Computed values

monoclinic HfO2, H–O complex (H_i–O_i), total spin moment of 1 μB in the 0 charge state and 0 μB in the -1 charge state by HSE06 (remark: one charge is never the lowest (negative U); such barriers missed their lab check, and real ones can be far lower) -> Eb,n (classical, CC diagram, q = 0 before capture) 0.72 eV, electron capture barrier from Marcus theory (initial charge state 0) 0.99 eV
4H-SiC (space group P63mc), Al on Si's site next to a vacancy of C, on the hexagonal site of Si and the quasi-cubic site of C, net spin 0 μB at charge -1 and 1 μB at charge -2, in a metastable form at charge -1 by r2SCAN (remark: the spin is unsure; a lower electronic state was found; such barriers missed their lab check, and real ones can be far lower) -> Eb,n (classical, CC diagram, q = -1 before capture) 0.11 eV, electron capture barrier from Marcus theory (initial charge state -1) 0.10 eV, non-radiative hole-capture barrier by Marcus theory, starting from charge state -2 2.04 eV